Calculated properties

We ran r2SCAN on Ga4 In7 Sr3 in P$\bar{1}$, no. 2 and found that its density of states within about 0.4 eV of the Fermi level is 0.323 states/eV per atom.
We ran HSE06 on the α-ferric oxide (11$\bar{2}$0) surface (4.7 Å thick layer) and found that its largest spin moment on one atom is 3.837 μB.
When the (11-20) surface of Ni2SnSb in P-6m2 (3.9 Å film) is calculated with LDA (remark: doubtful: it includes the strain energy of another functional's geometry), the surface energy is 1.2 J/m2.
When a palladium-on-germanium substitution in germanium diselenide (GeSe$_{2}$) in I$\bar{4}$2d, no. 122 (1 out of 16) is calculated with PBEsol, the net spin moment of the cell is 2 μB and the largest spin moment on one atom is 0.365 μB.
We ran PBEsol on the Ta3 V1 (110) surface in Fm$\bar{3}$m, no. 225 (9.1 Å thick layer) and found that its surface energy is 2.5 J/m2.
We ran r2SCAN on an indium-on-magnesium substitution (13-fold site) in Ag4 Mg6 Y1 in P$\bar{6}$m2, no. 187 (1 out of 18) and found that its lattice constant a is 8.596 Å, its lattice constant c is 3.662 Å, its mean distance from the doped site to its 13 nearest neighbours is 3.191 Å and its change in volume per atom is 0.200 %.
We ran LDA on a neutral Cu vacancy (4-fold site) in Cu7BiO12 in Im-3 (40-atom cell) and found that its density of states within about 0.4 eV of the Fermi level is 0.589 states/eV per atom.
We ran PBEsol on Fe4 Pd1 Pt2 in Cm, no. 8 and found that its density of states within about 0.4 eV of the Fermi level is 0.921 states/eV per atom, its spin polarisation near the Fermi level is -42.89 % and its largest spin moment on one atom is 2.842 μB.
We ran HSE06 on Mn1 Rh3 Sc2 in P$\bar{3}$m1, no. 164 and found that its calculated band gap is 0.0 eV.
We ran r2SCAN+SOC on a neutral Hf vacancy in HfAg3S4 in P-43m (32-atom cell) and found that its density of states within about 0.4 eV of the Fermi level is 0.699 states/eV per atom.
When Cu1 Rh1 Ti6 in I4/mmm, no. 139 is calculated with PBEsol, the elastic constant C33 is 168.9 GPa, the elastic constant C44 is 89.44 GPa, the Poisson's ratio (Hill average) is 0.314, the longitudinal speed of sound in a polycrystal is 6.002 km/s, the transverse speed of sound in a polycrystal is 3.125 km/s and the elastic Debye temperature is 419.7 K.
We ran PBEsol on a vanadium-on-tungsten substitution (next to 2 Se and 4 Te) in a sheet of Se1 Te3 W2 (1 out of 12) (remark: doubtful) and found that its work function is 5.0 eV.
We ran HSE06 on the C2 In1 P1 Ti4 (11$\bar{2}$0) surface in P$\bar{6}$m2, no. 187 (7.8 Å thick layer) and found that its calculated band gap is 0.0 eV.
When the Al1 Cu5 Zn2 (100) surface in I4/mmm, no. 139 (3.7 Å thick layer) is calculated with HSE06 (remark: doubtful: it includes the strain energy of another functional's geometry), the surface energy is 1.3 J/m2.
We ran HSE06 on Ni6BSn2 in Fm-3m and found that its density of states within about 0.2 eV of the Fermi level is 0.397 states/eV per atom.
When the (010) surface of In3Al2NP4 in Cm (7.8 Å film) is calculated with HSE06, the calculated band gap is 2.3 eV.
When neutral interstitial oxygen in Ge1 Pt2 in I4/mmm, no. 139 (24 atoms per supercell) is calculated with HSEsol, the density of states within about 0.4 eV of the Fermi level is 0.218 states/eV per atom.
When a two-dimensional structure of Ga3 In3 S1 Te5 in Cm, no. 8 (2L) is calculated with HSE06+D3(BJ), the mean electron mass is 0.30 m_e.
We ran HSE06 on Ge3 O8 Sn1 in C2/m, no. 12 and found that its calculated widest gap near the Fermi level is 3.389 eV and its calculated gap between filled and empty levels is 3.389 eV.
When Y substituting for Sb in rhombohedral Sb in R-3m (6.25% Y) is calculated with r2SCAN, the lattice constant a is 4.349 Å, the mean distance from the doped site to its 6 nearest neighbours is 3.153 Å and the change in volume per atom is -1.476 %.
We ran HISS on a neutral palladium vacancy in La2 Pd1 Si3 in Fmmm, no. 69 (24 atoms per supercell) and found that its density of states within about 0.4 eV of the Fermi level is 0.386 states/eV per atom.
When the (10-10) surface of YRuCo2Ga4 in R-3m (4.7 Å film) is calculated with HSE06 (remark: doubtful), the work function is 3.9 eV.
When a neutral Zr-on-Sn antisite (site 1 of 4) in ZrMn6AlSn5 in P-6m2 (39-atom cell, from the pure elements) is calculated with SOGGA (remark: doubtful: it includes the strain energy of another functional's geometry), the defect formation energy is 0.1 eV.
We ran PBEsol on a neutral yttrium-on-bismuth antisite defect (site 2 of 4) in Bi8 Rh3 Y4 in P$\bar{4}$m2, no. 115 (30-site supercell, all Δμ = 0 relative to the elemental phases) (remark: doubtful) and found that its defect formation energy is -0.1 eV.